diamond cubic Si, Bi-vacancy complex, charge 0, spin 1/2, about Cs symmetry, nucleus: Si with 3 Si at 2.34 to 2.35 Å and 1 Bi at 2.71 Å, 4.52 Å from the atom with the most spin, mean of 2 alike
functional: HSE
remark: the ground state is unsure; may be spin-contaminated
spin-up minus spin-down electron count in the atom's Voronoi cell: 0.089 electrons
s contribution to the site's PAW-sphere spin magnetisation: 0.006 electrons
atomic p spin population ρ_p (PAW sphere): 0.034 electrons